Computed values

Compound & Case & Theory & Remark & out-of-plane internal field E$_{int}$ in the film (positive if parallel to the polarization) [MV/cm] \\
\hline
W/o-Hf$_{0.5}$Zr$_{0.5}$O$_{2}$/W stack in short circuit ((001)-oriented Pca2_1 film, (110)-oriented metal) & up-polarized monodomain film of 8 cation planes, chemically ordered, abrupt contacts, mismatch taken up by straining the bcc W, cubic fluorite as the zero of P, top contact with a complete La layer replacing the outermost cations and 1/2 O missing per cation replaced & PBEsol on r2SCAN+rVV10 geometries & not checked against measurements & 0.6 \\